Computed values

aqueous-phase reaction between B(OH)2(NHBH2) and HF forming BH2(NH2) and BF(OH)2, solutes in molecular (undissociated) form, 1 M in pure water, implicit solvation only by LC-ωPBE-D3(BJ)/SMD//B3LYP-D4 (remark: ωB97M-V favors borates' fluorination far too much, to judge by measurements; the continuum hydrates HF too weakly) → ΔG of reaction (25 °C) -58.8 kJ/mol
aqueous-phase reaction between H2O2 and GeH2(OH)(GeH3) forming H2O and GeH2(OOH)(GeH3), solutes in molecular (undissociated) form, 1 M in pure water, implicit solvation only by PBE0-D3(BJ)/SMD//B3LYP-D4 (remark: checked against only a few measurements) → ΔG of reaction (25 °C) 7.5 kJ/mol
aqueous reaction H9FN6Si4 (SMILES F[Si]12N[SiH]3N[SiH](N[SiH](N3)N1)N2) + H2O → H11FN6OSi4 (SMILES N[SiH]1N[SiH]2N[SiH](N1)N[Si](O)(F)N2), solutes in molecular (undissociated) form, 1 M in pure water, implicit solvation only by DLPNO-CCSD(T)/CBS//B3LYP-D4 plus ωB97M-V/SMD solvation (remark: checked against only a few measurements) → ΔG of reaction (25 °C) -89.2 kJ/mol
aqueous reaction HOOCCOOH + Zn(OH)(OIn(OH)2(H2O))(H2O)2 → In(OH)2(OC(O)(C(O)(OH)))(H2O) + Zn(OH)2(H2O)2, solutes in molecular (undissociated) form, 1 M in pure water, implicit solvation only by LC-ωPBE-D3(BJ)/SMD//B3LYP-D4 (remark: checked against only a few measurements) → ΔG of reaction (25 °C) 19.9 kJ/mol
HF(aq) + Y(OH)2(OHf(OH)3)(H2O)(aq) → HfF(OH)3(aq) + Y(OH)3(H2O)(aq), solutes in molecular (undissociated) form, 1 M in pure water, implicit solvation only by DLPNO-CCSD(T)/CBS//B3LYP-D4 plus ωB97M-V/SMD solvation (remark: checked against only a few measurements; the continuum hydrates HF too weakly) → ΔG of reaction (25 °C) -34.5 kJ/mol
aqueous-phase reaction between H2O and GeH2(OH)(SnH3) forming GeH2(OH)2 and SnH4, solutes in molecular (undissociated) form, 1 M in pure water, implicit solvation only by ωB97M-V/SMD//B3LYP-D4 (remark: checked against only a few measurements) → ΔG of reaction (25 °C) -8.8 kJ/mol, electronic reaction energy ΔE 8.8 kJ/mol
aqueous-phase reaction between H2O2 and SiH(GeH3)2(SiH3) forming H2O and Si(OH)(GeH3)2(SiH3), solutes in molecular (undissociated) form, 1 M in pure water, implicit solvation only by ωB97M-V/C-PCM//B3LYP-D4 (remark: checked against only a few measurements) → ΔG of reaction (25 °C) -392.8 kJ/mol
the aqueous reaction Si(OH)(NH2)2(N(SiH3)2) + H2O → Si(OH)2(NH2)2 + SiH3(NHSiH3), undissociated molecules at 1 mol/L in pure water, no explicit solvent by LC-ωPBE-D3(BJ)/SMD//B3LYP-D4 (remark: checked against only a few measurements) → ΔG of reaction (25 °C) -33.7 kJ/mol
the aqueous reaction H2O + [Al(OH)3(NH2)]⁻ → NH3 + [Al(OH)4]⁻, undissociated molecules at 1 mol/L in pure water, no explicit solvent by ωB97M-V/SMD//B3LYP-D4 (remark: checked against only a few measurements) → ΔG of reaction (25 °C) -74.6 kJ/mol, electronic reaction energy ΔE -66.5 kJ/mol
formation of V(O)(OH)3 and V(O)(OH)2(OOH) from H2O2 and V(O)(OH)2(OV(O)(OH)2) in an aqueous medium, solutes in molecular (undissociated) form, 1 M in pure water, implicit solvation only by PBE0-D3(BJ)/SMD//B3LYP-D4 (remark: checked against only a few measurements) → ΔG of reaction (25 °C) 9.0 kJ/mol
the aqueous reaction HF + Ge(GeH3)3(SiH2OH) → SiH2F(OH) + GeH(GeH3)3, undissociated molecules at 1 mol/L in pure water, no explicit solvent by LC-ωPBE-D3(BJ)/SMD//B3LYP-D4 (remark: checked against only a few measurements; the continuum hydrates HF too weakly) → ΔG of reaction (25 °C) -109.8 kJ/mol
the aqueous reaction HBr + Al(OH)2(NHAl(OH)2(H2O))(H2O) → Al(OH)2(NH2)(H2O) + AlBr(OH)2(H2O), undissociated molecules at 1 mol/L in pure water, no explicit solvent by ωB97M-V/C-PCM//B3LYP-D4 (remark: checked against only a few measurements) → ΔG of reaction (25 °C) -63.2 kJ/mol
the aqueous reaction HF + Ti(OH)3(OSi(OH)3) → SiF(OH)3 + Ti(OH)4, undissociated molecules at 1 mol/L in pure water, no explicit solvent by ωB97M-V/SMD//B3LYP-D4 (remark: checked against only a few measurements; the continuum hydrates HF too weakly) → ΔG of reaction (25 °C) -31.1 kJ/mol, electronic reaction energy ΔE -9.4 kJ/mol
aqueous-phase reaction between H2O2 and GeHF2(SiH3) forming H2O and GeF2(OH)(SiH3), solutes in molecular (undissociated) form, 1 M in pure water, implicit solvation only by DLPNO-CCSD(T)/CBS//B3LYP-D4 plus ωB97M-V/SMD solvation (remark: checked against only a few measurements) → ΔG of reaction (25 °C) -393.4 kJ/mol
the aqueous reaction HCl + Zn(OH)(OSn(OH)3)(H2O)2 → Sn(OH)4 + ZnCl(OH)(H2O)2, undissociated molecules at 1 mol/L in pure water, no explicit solvent by ωB97M-V/SMD//B3LYP-D4 (remark: checked against only a few measurements) → ΔG of reaction (25 °C) -107.8 kJ/mol, electronic reaction energy ΔE -81.9 kJ/mol
formation of SiH3(NHCH3) and Si(OH)(NH2)3 from Si(NH2)3(N(CH3)(SiH3)) and H2O in aqueous solution, solutes in molecular (undissociated) form, 1 M in pure water, implicit solvation only by r2SCAN-D4/SMD//B3LYP-D4 (remark: checked against only a few measurements) → ΔG of reaction (25 °C) -52.4 kJ/mol
aqueous reaction CH3COOH + In(OH)2(OIn(OH)2(H2O))(H2O) → In(OH)2(OC(O)(CH3))(H2O) + In(OH)3(H2O), solutes in molecular (undissociated) form, 1 M in pure water, implicit solvation only by r2SCAN-D4/SMD//B3LYP-D4 (remark: checked against only a few measurements) → ΔG of reaction (25 °C) 11.6 kJ/mol
aqueous-phase reaction between H2O2 and Si2H6 forming SiH3(OOH) and SiH4, solutes in molecular (undissociated) form, 1 M in pure water, implicit solvation only by LC-ωPBE-D3(BJ)/SMD//B3LYP-D4 (remark: checked against only a few measurements) → ΔG of reaction (25 °C) -49.0 kJ/mol
the aqueous reaction HCl + Zr(OH)3(OZrF(OH)2) → ZrFCl(OH)2 + Zr(OH)4, undissociated molecules at 1 mol/L in pure water, no explicit solvent by DLPNO-CCSD(T)/CBS//B3LYP-D4 plus ωB97M-V/SMD solvation (remark: checked against only a few measurements) → ΔG of reaction (25 °C) -22.6 kJ/mol
the aqueous reaction H2O2 + SiH2(OH)(SiH2PH2) → H2O + SiH2(OH)(OSiH2PH2), undissociated molecules at 1 mol/L in pure water, no explicit solvent by r2SCAN-D4/SMD//B3LYP-D4 (remark: checked against only a few measurements) → ΔG of reaction (25 °C) -523.2 kJ/mol
aqueous-phase reaction between CH3C(O)OOH and Si(OH)(SiH3)3 forming CH3COOH and Si(OH)(SiH3)2(OSiH3), solutes in molecular (undissociated) form, 1 M in pure water, implicit solvation only by DLPNO-CCSD(T)/CBS//B3LYP-D4 plus ωB97M-V/SMD solvation (remark: checked against only a few measurements) → ΔG of reaction (25 °C) -526.4 kJ/mol
aqueous-phase reaction between H2O2 and InCl2(AsH2)(H2O) forming H2O and InCl2(OAsH2)(H2O), solutes in molecular (undissociated) form, 1 M in pure water, implicit solvation only by ωB97M-V/SMD//B3LYP-D4 (remark: checked against only a few measurements) → ΔG of reaction (25 °C) -260.7 kJ/mol, electronic reaction energy ΔE -270.8 kJ/mol
the aqueous reaction H3PO4 + Si(OH)3(CH2SiH3) → SiH3(CH3) + Si(OH)3(OP(O)(OH)2), undissociated molecules at 1 mol/L in pure water, no explicit solvent by PBE0-D3(BJ)/SMD//B3LYP-D4 (remark: checked against only a few measurements) → ΔG of reaction (25 °C) -83.2 kJ/mol
aqueous-phase reaction between CH3C(O)OOH and SiF(OH)2(SiH3) forming CH3COOH and SiF(OH)2(OSiH3), solutes in molecular (undissociated) form, 1 M in pure water, implicit solvation only by r2SCAN-D4/SMD//B3LYP-D4 (remark: checked against only a few measurements) → ΔG of reaction (25 °C) -528.7 kJ/mol